Calculated properties

| formula | case | theory | remark | result |
|---|---|---|---|---|
| gas-phase reaction MoCl5 + Si(OH)(NH2)3 → Mo(OSi(NH2)3)Cl4 + HCl | second reactant: a molecular model of a silanol on nitride; surface modeled: silicon nitride | PBE0-D3(BJ)//ωB97X-D3(BJ) | not checked against measurements; another of the model's groups binds in the highest saddle, which may lie too low | activation enthalpy at 298 K (from separated reactants, doublet path) -35.9 kJ/mol |
| metathesis reaction AlH2Cl + SiH4 → AlH3 + SiH3Cl in the gas phase | - | CCSD(T)//ωB97X-D3(BJ) | not checked against measurements | activation enthalpy at 298 K (from separated reactants, singlet path) 83.2 kJ/mol |
| gas-phase addition Mo((CH3)3CN)2Cl2 + H2O → Mo((CH3)3CNH)((CH3)3CN)(OH)Cl2 | - | PBE0-D3(BJ)//ωB97X-D3(BJ) | not checked against measurements | activation enthalpy at 298 K (from separated reactants, singlet path) 41.0 kJ/mol |
| the gas-phase protolysis TaBr5 + PH3 → Ta(PH2)Br4 + HBr | - | PW6B95-D3(BJ)//ωB97X-D3(BJ) | the same calculation in ωB97M-V missed its lab check on activation energies | activation enthalpy at 298 K (from separated reactants, singlet path) 78.9 kJ/mol |
| protonolysis reaction WO2ClF(g) + HF(g) → WO2F2(g) + HCl(g) | - | CCSD(T)//ωB97X-D3(BJ) | the same calculation in ωB97M-V missed its lab check on activation energies; its basis overbinds saddles with such heavy atoms, so the barrier is probably too low | activation enthalpy at 298 K (from separated reactants, singlet path) 32.5 kJ/mol |
| vapor-phase conversion of Ti(CH3)Cl3 and SiH3 into Ti(CH3)Cl2 and SiH3Cl by an abstraction mechanism | - | CCSD(T)//ωB97X-D3(BJ) | the same calculation in ωB97M-V missed its lab check on activation energies; its basis overbinds saddles with such heavy atoms, so the barrier is probably too low | activation enthalpy at 298 K (from separated reactants, doublet path) -1.5 kJ/mol |
| gas-phase abstraction Rh(MeCp)(chd) + H → Rh(cyclo[CH2CHCHCHCHCH])(MeCp) + H2 | chd: 1,3-cyclohexadiene | r2SCAN-D4//ωB97X-D3(BJ) | the same calculation in ωB97M-V missed its lab check on activation energies | activation enthalpy at 298 K (from separated reactants, doublet path) -22.3 kJ/mol |
| the gas-phase protolysis WOCl3F + HF → WOCl2F2 + HCl | - | PW6B95-D3(BJ)//ωB97X-D3(BJ) | the same calculation in ωB97M-V missed its lab check on activation energies | activation enthalpy at 298 K (from separated reactants, singlet path) 23.0 kJ/mol |